Calculated properties

| Crystal | Case | Functional | Remark | ¹⁷O quadrupolar coupling constant C_Q [MHz] | Asymmetry η<sub>Q</sub> of the quadrupole coupling tensor |
|---|---|---|---|---|---|
| underdense amorphous InGaZnO<sub>4</sub> of density 5.24 g/cm³ | O atom (bonded to 2 In and 1 Zn; 3.64 Å from the defect) at interstitial H (charge -1; as a hydroxyl; nearest metals Ga at 2.4 Å, Zn at 2.5 Å, Ga at 3.1 Å, Ga at 3.6 Å and Zn at 3.6 Å) | DFT (r2SCAN) | such values missed their lab check; a learned potential made the glass; it may ionize in a larger cell; metals trap two of the electrons, and in HSE06 such forms are almost never as stable as charge +1; includes a lasting rearrangement of the glass | 4.66 | 0.70 |